Calculations on tetragonal Ba<sub>2</sub>Rh<sub>3</sub>IrSn<sub>4</sub> [P-4m2, tetragonal] with r2SCAN meta-GGA yield a quadrupole coupling size (Ir) of 124 MHz and a highest NQR line (Ir) of 62.2 MHz.
With r2SCAN meta-GGA, we obtain for tetragonal BaSrAl [I4mm, tetragonal] a quadrupole coupling size (Sr) of 23.4 MHz, a highest NQR line (Sr) of 3.89 MHz, a field gradient Vzz (Al) of -0.87 ×10²¹ V/m², a field gradient's asymmetry (Al) of 0.00, a quadrupole coupling size (Al) of 3.07 MHz and a highest NQR line (Al) of 0.920 MHz.
Calculations on monoclinic La<sub>2</sub>Au<sub>2</sub>In<sub>3</sub> [C2/m, monoclinic] with r2SCAN meta-GGA yield a quadrupole coupling size (Au) of 93.6 MHz and a highest NQR line (Au) of 46.9 MHz.
Calculations on La2Ir2Ag [Immm] with r2SCAN meta-GGA yield a quadrupole coupling size (Ir) of 561 MHz and a highest NQR line (Ir) of 304 MHz.
Calculations on orthorhombic CaYCuAu [Amm2, orthorhombic] with r2SCAN meta-GGA yield a quadrupole coupling size (Au) of 220 MHz and a highest NQR line (Au) of 110 MHz.
Calculations on orthorhombic MgHg<sub>2</sub>Te<sub>3</sub> [Cmc2<sub>1</sub>, orthorhombic] with r²SCAN+rVV10 yield a quadrupole coupling size (Hg) of 10.5 MHz and a highest NQR line (Hg) of 5.46 MHz.
With r²SCAN+rVV10, we obtain for orthorhombic CuAuAl<sub>2</sub>Te<sub>4</sub> [Pmn2<sub>1</sub>, orthorhombic] a quadrupole coupling size (Au) of 108 MHz and a highest NQR line (Au) of 58.0 MHz.
With r2SCAN meta-GGA, we obtain for Al4 Au1 Ir1 Sr2 [Amm2] a quadrupole coupling size (Au) of 209 MHz and a highest NQR line (Au) of 109 MHz.
Calculations on tetragonal Mg<sub>2</sub>IrSi<sub>2</sub> [P4/mbm, tetragonal] with r2SCAN meta-GGA yield a quadrupole coupling size (Ir) of 796 MHz and a highest NQR line (Ir) of 398 MHz.
With r2SCAN meta-GGA, we obtain for hexagonal La<sub>3</sub>Ir<sub>2</sub>CuIn<sub>3</sub> [P-62m, hexagonal] a quadrupole coupling size (Ir) of 604 MHz and a highest NQR line (Ir) of 302 MHz.
Calculations on monoclinic TaNiIr [C2/m, monoclinic] with r2SCAN meta-GGA yield a quadrupole coupling size (Ir) of 104 MHz and a highest NQR line (Ir) of 55.2 MHz.
With r2SCAN meta-GGA, we obtain for tetragonal CsRb<sub>2</sub>OsO<sub>4</sub> [I-4m2, tetragonal] a quadrupole coupling size (Os) of 1340 MHz and a highest NQR line (Os) of 688 MHz.
Calculations on Li2Sc2Au2InAl [P-4m2] with r2SCAN meta-GGA yield a quadrupole coupling size (Au) of 95.3 MHz and a highest NQR line (Au) of 54.4 MHz.
Calculations on monoclinic Ca<sub>4</sub>MgIr [C2/c, monoclinic] with r2SCAN meta-GGA yield a quadrupole coupling size (Ir) of 650 MHz and a highest NQR line (Ir) of 328 MHz.
Calculations on La5GeBi2 [Pbam] with r²SCAN+rVV10 yield a quadrupole coupling size (Bi) of 124 MHz and a highest NQR line (Bi) of 20.5 MHz.
With r2SCAN meta-GGA, we obtain for K4OsO4 [I4/m] a quadrupole coupling size (Os) of 637 MHz and a highest NQR line (Os) of 318 MHz.